Task: estimate the DFT-r2SCAN result for PtSrGeSi (Cmcm, No. 63).
Answer: ε2 at 3 eV excluding the intraband (Drude) term 11 and ε2 at 5 eV excluding the intraband (Drude) term 6.1

Q: What does DFT-r2SCAN give for Sn2NbHf6 (P-62m, No. 189)?
A: The ε2 at 3 eV excluding the intraband (Drude) term is 14 and the ε2 at 5 eV excluding the intraband (Drude) term is 10.

Task: estimate the DFT-r2SCAN result for Y2RuSi (P21/m).
Answer: ε2 at 0.5 eV excluding the intraband (Drude) term 56, ε2 at 0.75 eV excluding the intraband (Drude) term 53, ε2 at 1 eV excluding the intraband (Drude) term 47, ε2 at 1.25 eV excluding the intraband (Drude) term 34, ε2 at 1.5 eV excluding the intraband (Drude) term 26 and ε2 at 2 eV excluding the intraband (Drude) term 16

Q: What does DFT-r2SCAN give for GaMgCa2N (P4/mmm, No. 123)?
A: The ε2 at 0.5 eV excluding the intraband (Drude) term is 24, the ε2 at 0.75 eV excluding the intraband (Drude) term is 18, the ε2 at 1 eV excluding the intraband (Drude) term is 20, the ε2 at 1.25 eV excluding the intraband (Drude) term is 15, the ε2 at 1.5 eV excluding the intraband (Drude) term is 5.8 and the ε2 at 2 eV excluding the intraband (Drude) term is 3.4.

Q: What does DFT-r2SCAN give for Al9Ir3Sr2 (Cmcm, No. 63)?
A: The ε2 at 3 eV excluding the intraband (Drude) term is 18 and the ε2 at 5 eV excluding the intraband (Drude) term is 8.9.

Task: estimate the DFT-r2SCAN result for AlGa5Ir6 (Immm, No. 71).
Answer: ε2 at 0.5 eV excluding the intraband (Drude) term 19, ε2 at 0.75 eV excluding the intraband (Drude) term 27, ε2 at 1 eV excluding the intraband (Drude) term 27, ε2 at 1.25 eV excluding the intraband (Drude) term 23, ε2 at 1.5 eV excluding the intraband (Drude) term 20 and ε2 at 2 eV excluding the intraband (Drude) term 16

Task: estimate the DFT-r2SCAN result for PdNi2Y4 (I-42d, No. 122).
Answer: ε2 at 3 eV excluding the intraband (Drude) term 10 and ε2 at 5 eV excluding the intraband (Drude) term 5.5

Q: What does DFT-r2SCAN give for PdSnSe (Pca21)?
A: The ε2 at 0.5 eV excluding the intraband (Drude) term is 5.0, the ε2 at 0.75 eV excluding the intraband (Drude) term is 15, the ε2 at 1 eV excluding the intraband (Drude) term is 20, the ε2 at 1.25 eV excluding the intraband (Drude) term is 20, the ε2 at 1.5 eV excluding the intraband (Drude) term is 20 and the ε2 at 2 eV excluding the intraband (Drude) term is 32.